Calculated properties

Ge₅N₈Si (Pm) by r²SCAN -> shortest Si nearest-neighbour distance 1.734 Å, longest Si–X distance (X = first-shell neighbor) 1.779 Å